According to r2SCAN, La2ThSc3Bi4Sb2 in C2/m has an elastic shear modulus of 35 GPa and an E of 88 GPa. At the r2SCAN level, the (100) surface of Cs5Ta2Nb3O10F10 in Pc shows an E_surf of 0.52 J/m2. At the r2SCAN+rVV10 level, orthorhombic RbKHgGe in Ama2, orthorhombic shows a formation energy from the elements of -0.24 eV/atom. At the r2SCAN+rVV10 level, monoclinic ThHfZr2TeS11 in Pm, monoclinic shows a formation energy from the elements of -1.42 eV/atom. At the HSE06 level, monoclinic Na2Hf3O6(O2) in C2/m, monoclinic shows a formation energy from the elements of -2.82 eV/atom. At the r2SCAN+U level, monoclinic K2Cu3(SeO3)4 in C2/m, monoclinic shows a ρ_calc of 4.34 g/cm³ and an E_compound − E_competing phases of 9 meV/atom. At the the Boltzmann equation for a metal (on r2SCAN's electron-phonon coupling, with PBEsol's spin-orbit correction) level, tetragonal Mg3Ta4ReAu4 in P4/mmm, tetragonal (spin-orbit: if heavy) shows a phonon-limited electrical resistivity at 300 K (r2SCAN, including any spin-orbit correction) of 40.54 μΩ-cm, an e-ph-limited resistivity at 300 K, minimised over current direction of 29.87 μΩ-cm, an electrical resistivity anisotropy ratio (max/min) of 4.75, an electronic mean free path ℓ at T = 300 K from r²SCAN, with any spin–orbit coupling correction included of 4.6 nm, a τ_Drude (300 K, r2SCAN, SOC-corrected where applicable) of 5.9 fs and a ρ(300 K) for 8 nm × 8 nm wire (r2SCAN, SOC-corrected where applicable) of 40.1 μΩ-cm. According to r2SCAN, tetragonal ZnGaAlSiN4(103) surface in I-4, tetragonal (remark: may be polar) has an E_surf of 2.86 J/m2. At the Boltzmann equation in PET-MAD, on a structure that the potential relaxed and DFT didn't level, tetragonal ZnBe4Se5 in I-4m2, tetragonal (temperature: 300, grain: 20) shows an orientationally averaged lattice thermal conductivity κ_lat with grain-boundary scattering (d = 20 nm, T = 300 K, ML potential, BTE) of 6.09 W/m·K. According to Boltzmann equation in r2SCAN+U, monoclinic HfV2O6 in C2/m, monoclinic has an off-diagonal share of the phonon thermal conductivity at 300 K in an r2SCAN+U BTE calculation of 4.88 % and a mean fractional linewidth ⟨Γ/ω⟩ at T = 300 K from the r2SCAN+U phonon Boltzmann equation of 2.28 %. According to r2SCAN, tetragonal Ho14Ni3Ga3 in P42/nmc, tetragonal has a minimum directional plasma frequency of 0.68 eV, a largest principal plasma frequency of 1.44 eV, a Fermi velocity of 1.67 10⁵ m/s, a resistivity scaling figure of merit ρ0 × λ of 61.0 10⁻¹⁶ Ω m², a ρ × λ (best axis) of 46.7 10⁻¹⁶ Ω m² and a ρ0λ along the worst transport axis of 155.4 10⁻¹⁶ Ω m². According to r2SCAN, rhombohedral CrRh3O6 in R3, rhombohedral has a ρ_calc of 7.32 g/cm³, an E_compound − E_competing phases of 18 meV/atom and a cohesive energy of 4.95 eV/atom. According to r2SCAN, triclinic MgNb6O16 in P1, triclinic has a ρ_calc of 5.02 g/cm³, an E_compound − E_competing phases of 49 meV/atom and a cohesive energy of 6.59 eV/atom. At the HSE06 level, triclinic Mg2AsI5Br2 in P-1, triclinic shows a formation energy from the elements of -0.91 eV/atom. At the Boltzmann equation in PET-MAD, on a structure that the potential relaxed and DFT didn't level, tetragonal ZrO2 in I41/amd, tetragonal (temperature: 300) shows a wave-like tunneling fraction of κL at 300 K from the Boltzmann transport equation with a machine learning potential of 4.84 %, a MLIP-BTE ratio of four-phonon to total scattering for heat-conducting modes at T = 300 K of 14.8 %, a κ-weighted median phonon MFP (MLIP, BTE, 300 K) of 11.6 nm, a MLIP lattice thermal conductivity in the a direction at 300 K from the phonon BTE of 11.08 W/m·K, a MLIP-based phonon thermal conductivity in the b direction at 300 K from Boltzmann transport theory of 11.08 W/m·K and a κL along c at 300 K (MLIP-BTE) of 5.97 W/m·K. As measured, ZrO2 (phase not stated) has a thermal conductivity of 0.0195 W/(cm K) (ceramic, 298 K) and a thermal conductivity of 2 W/(m K) (273 to 1473 K). At the r2SCAN+rVV10 level, monoclinic Cu2CdSnTe3S in Cm, monoclinic shows a ρ_calc of 5.88 g/cm³, an E_compound − E_competing phases of 32 meV/atom and a cohesive energy of 3.25 eV/atom. According to r2SCAN+rVV10, rhombohedral Pb3Bi3InTe8 in R-3m, rhombohedral has a formation energy from the elements of -0.28 eV/atom. At the r2SCAN level, tetragonal ordered ScGe0.5Si0.5O in P-4m2, tetragonal shows an average volume per atom of 15.3 Å³/atom. At the r2SCAN+U level, rhombohedral CdNiO3 in R-3, rhombohedral shows an elastic shear modulus of 57 GPa and an E of 153 GPa. At the r2SCAN+rVV10 level, trigonal Zn2InPSe2 in P3m1, trigonal shows a net magnetic moment μ of 0.00 μB/atom. According to r2SCAN, spinel MgGa2O4 in Fd-3m has a ρ_calc of 5.22 g/cm³ and a cohesive energy of 5.05 eV/atom. In the lab, it shows a density of 5.298 g/cm³ (spinel, X-ray density). At the PBEsol level, Ti2NbGaH in P4/mmm shows an elastic shear modulus of 61 GPa and an E of 161 GPa. At the r2SCAN+rVV10 level, the (001) surface of CsAgSe in P4/nmm shows an ionisation energy of 1.77 eV. According to HSE06, BeAl2SnO6 in Pnma has an average volume per atom of 9.2 Å³/atom. At the an NMR calculation (GIPAW in r2SCAN-L, calibrated on measured shifts) level, tetragonal Li2Be5P4 in P-42m, tetragonal (element: P) shows a ³¹P chemical shift of -457 ppm. According to r2SCAN+U, FeAsO4 in Pbcn (temperature: 300) has a four-phonon contribution to the total scattering rate of heat-carrying phonons at 300 K (BTE, r2SCAN+U) of 2.6 % and a r2SCAN+U BTE phonon MFP at 50% thermal conductivity accumulation at 300 K of 55.6 nm. According to r2SCAN, tetragonal BeTa2SiO8 in I-4m2, tetragonal (temperature: 300) has a largest principal value of the r2SCAN BTE lattice thermal conductivity tensor at 300 K of 14.43 W/m·K, a lattice contribution to the thermal conductivity at 300 K (directional average, single isotope per element, r2SCAN + BTE) of 13.90 W/m·K, a four-phonon scattering fraction for heat-carrying modes at 300 K from the Boltzmann transport equation with r2SCAN of 3.8 %, a MFP below which phonons contribute 50% of κ_lat at 300 K (r²SCAN, BTE) of 57.8 nm, a r2SCAN-BTE κl ∥ a at 300 K of 14.43 W/m·K and a b-axis κl at T = 300 K obtained by solving the BTE with the r²SCAN functional of 14.43 W/m·K. According to r2SCAN, monoclinic Be2Ge3O8 in P21/c, monoclinic has an average volume per atom of 8.9 Å³/atom. According to r2SCAN+rVV10, monoclinic Li3Se4 in C2, monoclinic has a calculated electronic band gap of 1.54 eV. At the r2SCAN+rVV10 level, AuSbTe in P-1 shows an average volume per atom of 27.2 Å³/atom. According to r2SCAN, C40 TaSi2 has a square root of the Fermi-surface average of v_F² of 4.91 10⁵ m/s, an ωp,a of 3.34 eV, a plasma frequency for light polarized along b of 3.34 eV and a plasma frequency ωp along c of 4.20 eV. At the r2SCAN+U level, the (013) surface of Lu3BiMo2O12 in P2/c shows an E_surf of 0.72 J/m2.